Simulation summary

1. holmium selenide (HoSe) (I4/mmm), +2% uniaxial strain along [100]: GAM density of states within about 0.4 eV of the Fermi level 3.707 states/eV per atom, largest spin moment on one atom 3.095 μB
2. Cu4Al intermetallic (P213): v2-sregTM (remark: doubtful) density of states within about 0.4 eV of the Fermi level 0.307 states/eV per atom
3. calcium bismuth oxide (Ca7Bi3O2) (I4/mmm), on the lattice of Sr7Bi3O2: HSE06 hybrid DFT density of states within about 0.4 eV of the Fermi level 0.457 states/eV per atom
4. La4Zn4Mg3In intermetallic (Pm), on the lattice of La4Zn4Al3In: r2SCAN meta-GGA density of states within about 0.4 eV of the Fermi level 0.718 states/eV per atom